With r²SCAN + harmonic transition-state theory, we obtain for missing O atom near the interface of amorphous SiO2 with amorphous InGaZnO4, atomistic model 2 (6.4 Å into the amorphous InGaZnO4 from interface 2, total charge +1, reaction: H in the O vacancy → the vacancy + H on a nearby anion) (remark: one path at one site in one model; only H's modes are counted; no tunnelling; not checked against measurements) a forward-rate isotope ratio, H over D, at T = 125 °C of 1.5, a forward-rate isotope ratio, H over D, at T = 400 °C of 1.4, a H/D KIE for the reverse step at 125 °C of 4.2 and a H/D KIE for the reverse step at 400 °C of 2.4.

With r²SCAN + harmonic transition-state theory, we obtain for a Si dangling bond (backed by three Si) near the interface of SiO2 on Si0.75Ge0.25(001) strained to Si (0.8 Å into the Si0.75Ge0.25 from interface 2, total charge 0, reaction: Si-F + H2O → Si-OH + HF) (remark: one path at one site in one model; may include a change elsewhere in the stack; only H's modes are counted, with one too many at the saddle; no tunnelling; not checked against measurements) a forward-rate isotope ratio, H over D, at T = 125 °C of 1.3, a forward-rate isotope ratio, H over D, at T = 400 °C of 1.2, a H/D KIE for the reverse step at 125 °C of 0.8 and a H/D KIE for the reverse step at 400 °C of 0.9.